Calculated properties

## InAl₃Te₄ [P6₃mc, #186]
rVV10 results
V/N: 33.2 Å³ per atom